Compound	Case	Method	Remark	Result
a free-standing (100) film of 6 cation layers cut from antipolar orthorhombic (Pbca) Hf0.5Zr0.5O2	indexed on a 10.0 × 5.2 × 5.1 Å cell, Hf and Zr in alternate planes, with 1 HCl taken up on each face per 27 Å² cell	PBEsol on r²SCAN+rVV10 geometries	not checked against measurements	E_surf (mean of both faces, relative to the crystal and free HCl at 0 K) 0.66 J m-2; E_rel w.r.t. monoclinic P21/c bulk and HCl(g) at 0 K 224.2 meV per cation; energy of the uncleaved crystal above the bulk monoclinic phase (space group P21/c) 40.9 meV per cation
unsupported (211) nanosheet comprising 5 cationic layers of antipolar Pbca-HfO2	10.0 × 5.2 × 5.0 Å cell setting, +3% equibiaxial strain, adsorbate-free	LDA on r²SCAN+rVV10 geometries	not checked against measurements; it may have no barrier to the lower form; only metastable	E_surf (mean of both faces, relative to the equally strained crystal) 1.58 J m-2; total energy referenced to the zero-strain bulk monoclinic phase (space group P21/c) 604.7 meV per cation; vacuum-level difference ΔE_vac between the two sides (absolute value) 0.62 eV